First-principles data

According to HSE06-D3(BJ), the band of the Si-O stretch of O bonded to Hf and Si (mixed with the Hf-O stretch of O bonded to Hf and Si; one mode per cell) at the reacting site after the step O-HfCl3* + H2 → O-HfHCl2* + HCl (earlier: HfCl4 binds at O-H and loses Cl as HCl) on α-cristobalite SiO2(101) with 4.9 single silanols per nm² (1.6 nm² cell) (remark: such values missed their lab check in r2SCAN+rVV10; the product may have lower forms) has a harmonic vibrational wavenumber ν̃ of 1037 cm-1.